Formula & Symmetry & System & Functional & Remark & Result & observed \\
\hline
AlCuNi$_2$ & P4/mmm & - & DFT (r2SCAN) & - & c$_{13}$ 168.0 GPa; c$_{33}$ 232.6 GPa; c$_{44}$ 146.0 GPa; polycrystalline Poisson's ratio ν (Hill average) 0.297; longitudinal wave speed c$_L$ in a polycrystal 6.312 km s⁻¹; polycrystalline shear wave velocity 3.392 km s⁻¹ & - \\
RbScTe$_2$ & P6$_3$/mmc & - & DFT (r2SCAN) & - & c$_{13}$ 18.87 GPa; c$_{33}$ 59.73 GPa; c$_{44}$ 20.01 GPa; polycrystalline Poisson's ratio ν (Hill average) 0.250; longitudinal wave speed c$_L$ in a polycrystal 3.533 km s⁻¹; polycrystalline shear wave velocity 2.039 km s⁻¹ & - \\
Al$_7$P$_4$Sb$_3$ & R3 & - & DFT (PBEsol) & - & c$_{13}$ 38.15 GPa; c$_{33}$ 135.3 GPa; c$_{44}$ 32.95 GPa; polycrystalline Poisson's ratio ν (Hill average) 0.275; Vickers hardness H$_V$ from an empirical formula 5.603 GPa; longitudinal wave speed c$_L$ in a polycrystal 5.950 km s⁻¹ & - \\
Co$_5$CrCu$_2$ & I4/mmm & - & DFT (r2SCAN) & doubtful & c$_{13}$ 129.7 GPa; c$_{33}$ 252.1 GPa; c$_{44}$ 128.2 GPa; largest on-site spin moment 2.971 μB; polycrystalline Poisson's ratio ν (Hill average) 0.367 & - \\
Sc2GaAlN4 & I-4 & - & DFT (PBEsol) & - & c$_{13}$ 149.7 GPa; c$_{33}$ 187.1 GPa; c$_{44}$ 98.59 GPa; polycrystalline Poisson's ratio ν (Hill average) 0.349; longitudinal wave speed c$_L$ in a polycrystal 7.738 km s⁻¹; polycrystalline shear wave velocity 3.729 km s⁻¹ & - \\
BaAl2Zr2O8 & P-3 & - & DFT (PBEsol) & - & c$_{13}$ 53.62 GPa; c$_{33}$ 93.28 GPa; c$_{44}$ 19.07 GPa; polycrystalline Poisson's ratio ν (Hill average) 0.357; longitudinal wave speed c$_L$ in a polycrystal 5.281 km s⁻¹; polycrystalline shear wave velocity 2.488 km s⁻¹ & - \\
AsSeU & P4/nmm & - & DFT (PBEsol) & - & c$_{13}$ 52.29 GPa; c$_{33}$ 146.0 GPa; c$_{44}$ 56.48 GPa; largest on-site spin moment 2.118 μB; polycrystalline Poisson's ratio ν (Hill average) 0.277; longitudinal wave speed c$_L$ in a polycrystal 4.009 km s⁻¹ & ordered moment = 1.5 μB (ZrSiS type, for U) \\
Mn$_5$P$_3$ & I4/mcm & - & DFT (r2SCAN) & - & c$_{13}$ 97.86 GPa; c$_{33}$ 164.3 GPa; c$_{44}$ 80.40 GPa; largest on-site spin moment 3.189 μB; polycrystalline Poisson's ratio ν (Hill average) 0.258; longitudinal wave speed c$_L$ in a polycrystal 6.265 km s⁻¹ & - \\
MgOs$_2$Ta & P4/mmm & - & hybrid DFT (HSE06) & - & c$_{13}$ 133.7 GPa; c$_{33}$ 292.2 GPa; c$_{44}$ 95.77 GPa; polycrystalline Poisson's ratio ν (Hill average) 0.281; longitudinal wave speed c$_L$ in a polycrystal 4.797 km s⁻¹; polycrystalline shear wave velocity 2.650 km s⁻¹ & - \\
Co$_3$Hf$_2$Mn & R$\bar{3}$m & - & DFT (LDA) & - & c$_{13}$ 160.0 GPa; c$_{33}$ 393.9 GPa; c$_{44}$ 79.39 GPa; largest on-site spin moment 1.442 μB; magnetocrystalline anisotropy per atom (positive favours an easy axis over an easy plane) -0.200 meV/atom; MAE density (easy axis if positive) -2.516 MJ/m³ & - \\
LiNaS$_4$V$_2$ & P$\bar{3}$m1 & constrained to the NaLiTa$_2$S$_4$ lattice & hybrid DFT (HSE06) & - & c$_{13}$ 12.50 GPa; c$_{33}$ 117.9 GPa; c$_{44}$ 33.54 GPa; polycrystalline Poisson's ratio ν (Hill average) 0.184; longitudinal wave speed c$_L$ in a polycrystal 5.984 km s⁻¹; polycrystalline shear wave velocity 3.726 km s⁻¹ & - \\
MgNa$_2$Se$_4$Si & I$\bar{4}$2m & - & DFT (PBEsol) & - & c$_{13}$ 24.77 GPa; c$_{33}$ 55.99 GPa; c$_{44}$ 0.48 GPa; polycrystalline Poisson's ratio ν (Hill average) 0.437 & - \\
BeCd$_3$Mg$_2$Te$_6$ & P3m1 & - & DFT (r2SCAN) & - & c$_{13}$ 28.15 GPa; c$_{33}$ 76.38 GPa; c$_{44}$ 13.03 GPa; polycrystalline Poisson's ratio ν (Hill average) 0.342; longitudinal wave speed c$_L$ in a polycrystal 3.517 km s⁻¹; polycrystalline shear wave velocity 1.725 km s⁻¹ & - \\
Hf$_3$SSe$_5$ & P31m & - & vdW-DF2 & - & c$_{13}$ 7.93 GPa; c$_{33}$ 28.80 GPa; c$_{44}$ 6.25 GPa; polycrystalline Poisson's ratio ν (Hill average) 0.243 & - \\
NO$_2$PbTa & P4/mmm & constrained to the BaTaNO$_2$ lattice & DFT (PBEsol) & - & c$_{13}$ 105.2 GPa; c$_{33}$ 405.4 GPa; c$_{44}$ 92.47 GPa; polycrystalline Poisson's ratio ν (Hill average) 0.265; longitudinal wave speed c$_L$ in a polycrystal 5.547 km s⁻¹; polycrystalline shear wave velocity 3.136 km s⁻¹ & - \\
Ga$_6$MoNb & P4/mmm & - & DFT (PBEsol) & - & c$_{13}$ 79.70 GPa; c$_{33}$ 255.8 GPa; c$_{44}$ 75.42 GPa; largest on-site spin moment 0.393 μB; polycrystalline Poisson's ratio ν (Hill average) 0.289; longitudinal wave speed c$_L$ in a polycrystal 5.297 km s⁻¹ & - \\
Fe$_2$NbNi$_5$ & I4/mmm & constrained to the CrFe$_2$Ni$_5$ lattice & DFT (r2SCAN) & doubtful: it relaxed to a cell whose proportions differ from the given one's by over 8% & c$_{13}$ 214.4 GPa; c$_{33}$ 298.2 GPa; c$_{44}$ 141.0 GPa; largest on-site spin moment 2.816 μB; polycrystalline Poisson's ratio ν (Hill average) 0.342; longitudinal wave speed c$_L$ in a polycrystal 6.036 km s⁻¹ & - \\
BiGaHf$_2$Pt$_2$ & P$\bar{4}$m2 & - & DFT (r2SCAN) & - & c$_{13}$ 114.2 GPa; c$_{33}$ 216.5 GPa; c$_{44}$ 68.70 GPa; polycrystalline Poisson's ratio ν (Hill average) 0.317; longitudinal wave speed c$_L$ in a polycrystal 4.108 km s⁻¹; polycrystalline shear wave velocity 2.126 km s⁻¹ & - \\
GaNTi$_2$ & R$\bar{3}$m & - & DFT (r2SCAN) & - & c$_{13}$ 100.3 GPa; c$_{33}$ 296.8 GPa; c$_{44}$ 100.9 GPa; polycrystalline Poisson's ratio ν (Hill average) 0.239; longitudinal wave speed c$_L$ in a polycrystal 7.301 km s⁻¹; polycrystalline shear wave velocity 4.273 km s⁻¹ & - \\
titanium nitride bromide & R$\bar{3}$m & constrained to the ZrNBr lattice & r²SCAN+D3(BJ) & doubtful: the result may have an error that comes from the set-up or the analysis & c$_{13}$ -5.79 GPa & - \\
CrIr$_2$Ni$_9$ & P4/mmm & - & DFT (PBEsol) & - & c$_{13}$ 201.9 GPa; c$_{33}$ 346.1 GPa; c$_{44}$ 155.9 GPa; largest on-site spin moment 1.887 μB; polycrystalline Poisson's ratio ν (Hill average) 0.301; longitudinal wave speed c$_L$ in a polycrystal 5.826 km s⁻¹ & - \\
AsCa$_2$H & P4/nmm & - & DFT (r2SCAN) & - & c$_{13}$ 17.90 GPa; c$_{33}$ 145.0 GPa; c$_{44}$ 31.43 GPa; polycrystalline Poisson's ratio ν (Hill average) 0.204; longitudinal wave speed c$_L$ in a polycrystal 5.622 km s⁻¹; polycrystalline shear wave velocity 3.426 km s⁻¹ & - \\
Au$_2$Sr & P6/mmm & - & DFT (PBEsol) & - & c$_{13}$ 37.44 GPa; c$_{33}$ 52.22 GPa; c$_{44}$ 23.15 GPa; polycrystalline Poisson's ratio ν (Hill average) 0.356; longitudinal wave speed c$_L$ in a polycrystal 2.806 km s⁻¹; polycrystalline shear wave velocity 1.328 km s⁻¹ & - \\
CCl$_2$La$_2$ & P$\bar{3}$m1 & - & rVV10 & - & c$_{13}$ 18.89 GPa; c$_{33}$ 38.16 GPa; c$_{44}$ 12.51 GPa & - \\
Cd3S2Se & R3m & - & DFT (PBEsol) & - & c$_{13}$ 41.86 GPa; c$_{33}$ 91.08 GPa; c$_{44}$ 14.15 GPa; polycrystalline Poisson's ratio ν (Hill average) 0.369; longitudinal wave speed c$_L$ in a polycrystal 3.935 km s⁻¹; polycrystalline shear wave velocity 1.791 km s⁻¹ & - \\
ruthenium(III) iodide & P$\bar{3}$1m & - & r²SCAN+rVV10 & - & c$_{13}$ 4.83 GPa; c$_{33}$ 21.09 GPa; c$_{44}$ 3.87 GPa; largest on-site spin moment 0.630 μB; polycrystalline Poisson's ratio ν (Hill average) 0.268 & - \\
At$_2$Hg & I$\bar{4}$2d & - & HISS & - & c$_{13}$ 6.28 GPa; c$_{33}$ 13.28 GPa; c$_{44}$ 6.94 GPa; polycrystalline Poisson's ratio ν (Hill average) 0.233; longitudinal wave speed c$_L$ in a polycrystal 1.266 km s⁻¹; polycrystalline shear wave velocity 0.747 km s⁻¹ & - \\
ZnTiGa2 & P4/mmm & on the lattice of MgTiGa2 & DFT (PBEsol) & - & c$_{13}$ 41.15 GPa; c$_{33}$ 165.9 GPa; c$_{44}$ 46.61 GPa; polycrystalline Poisson's ratio ν (Hill average) 0.220; longitudinal wave speed c$_L$ in a polycrystal 4.704 km s⁻¹; polycrystalline shear wave velocity 2.820 km s⁻¹ & - \\
scandium antimonide & P6$_3$/mmc & - & DFT (r2SCAN) & - & c$_{13}$ 48.11 GPa; c$_{33}$ 137.3 GPa; c$_{44}$ 61.21 GPa; polycrystalline Poisson's ratio ν (Hill average) 0.244; longitudinal wave speed c$_L$ in a polycrystal 4.906 km s⁻¹; polycrystalline shear wave velocity 2.854 km s⁻¹ & - \\
Co$_2$Ni$_3$Pt$_2$ & R$\bar{3}$m & - & DFT (PBEsol) & - & c$_{13}$ 137.3 GPa; c$_{33}$ 414.4 GPa; c$_{44}$ 95.02 GPa; largest on-site spin moment 1.814 μB; polycrystalline Poisson's ratio ν (Hill average) 0.295; longitudinal wave speed c$_L$ in a polycrystal 5.438 km s⁻¹ & - \\
tetragonal LiZn$_{2}$AlSe$_{4}$ (lithium zinc aluminum selenide) & I$\bar{4}$ & on the lattice of LiCd2AlSe4 & hybrid DFT (HSE06) & - & c$_{13}$ 19.73 GPa; c$_{33}$ 52.85 GPa; c$_{44}$ 28.38 GPa; polycrystalline Poisson's ratio ν (Hill average) 0.201; longitudinal wave speed c$_L$ in a polycrystal 3.981 km s⁻¹; polycrystalline shear wave velocity 2.435 km s⁻¹ & - \\
BNaSe$_2$ & I$\bar{4}$2d & - & DFT (PBEsol) & - & c$_{13}$ 36.35 GPa; c$_{33}$ 53.01 GPa; c$_{44}$ 30.82 GPa; polycrystalline Poisson's ratio ν (Hill average) 0.344; longitudinal wave speed c$_L$ in a polycrystal 4.261 km s⁻¹; polycrystalline shear wave velocity 2.076 km s⁻¹ & - \\